Calculated properties

Within HSE06, Si4N4SO [Cm] is found to have an E_f of -1.4 eV/atom.
Within GLLB-SC, SnPbO2 [Pma2] (1 + 1 superlattice) is found to have a theoretical bandgap of 2.8 eV.
Within PBEsol, PtPdCo₃ [Imm2, No. 44] is found to have a volume per atom of 12 Å^3/atom.
Sr₂LiCuP₂ [Pmm2, No. 25] (1 + 1 superlattice) was studied in PBEsol, where its modulus of rigidity (Hill average) equals 39.13 GPa, its Hill-averaged Young's modulus equals 95.57 GPa, its Hill-averaged Poisson ratio equals 0.221, its polycrystalline longitudinal elastic wave velocity vl equals 5.178 km s⁻¹, its transverse elastic wave velocity in the polycrystal equals 3.098 km s⁻¹ and its Debye temperature from elastic wave velocities equals 370.6 K.
ZrSe2 [R3m] was studied in GFN1-xTB (tight binding) (remark: doubtful: it relaxed to a cell whose proportions differ from the given one's by over 8%), where its bulk modulus K equals 46 GPa.
Within EV93, ordered AgAl₀.₅Ga₀.₅S₂ [P222₁, No. 17] (2 + 2 superlattice) is found to have an electron effective mass m* of 0.25 m₀.
SrCuGe2 [Cmcm] was studied in PET-MAD-S 1.6 (machine-learned potential), where its Debye temperature from elastic wave velocities equals 318.6 K.
ZnSiAsP [P-4] (2 + 2 superlattice) was studied in r2SCAN, where its volume per atom equals 20 Å^3/atom.